Compound  Symmetry  Case  Functional  Remark  E_f [eV]  experiment
Ge  #206  neutral vacancy, 32-atom simulation cell, with respect to the elemental phases  PET-OMat-S (machine-learned potential)  -  1.32  Ge (Fd-3m): vacancy formation energy = 2.01 eV
Ga2SeTe  #164  neutral interstitial copper, 32-atom simulation cell, with respect to the elemental phases  PBE+D3  doubtful: it includes the strain energy of another functional's geometry  1.36  -
Mg3S4Zn  #65  neutral vacant zinc site, 32-atom simulation cell, with respect to the elemental phases  MACE-MPA-0 (machine-learned potential)  -  2.68  -
Mo2SeTe3  #156  neutral molybdenum-on-tellurium antisite (site 3 of 3), 24-atom simulation cell, with respect to the elemental phases  rev-vdW-DF2  -  4.08  -